Simulation summary

formula & system & functional & remark & result \\
\hline
regular Hf-O bond near the HfO$_{2}$(100) (orthorhombic)/SiO$_{2}$ (amorphous) interface & 0.6 Å into the orthorhombic HfO2 from interface 1, total charge 0, reaction: Hf-O + H2 → Hf-H + H-O & HISS & one path at one site in one model; not checked against measurements & IS energy referenced to the separated reactants, neutral site and gas-phase H$_{2}$ 0.15 eV; saddle-point energy relative to the neutral site and H$_{2}$ at infinite separation 1.78 eV; E$_{FS}$ relative to neutral site + H$_{2}$(g) 0.83 eV \\
an O vacancy near the interface of SiO2 on the polar faces of 4H-SiC (model 3) & 0.7 Å into the amorphous SiO2 from interface 1, the Si face, (0001), of 4H-SiC against SiO2, total charge 0, reaction: among the atoms of Si-Si + H2, a step that breaks H-H and forms Si-H and Si-H & HISS & one path at one site in one model; not checked against measurements & IS energy referenced to the separated reactants, neutral site and gas-phase H$_{2}$ 0.00 eV; E$_{FS}$ relative to neutral site + H$_{2}$(g) -2.35 eV \\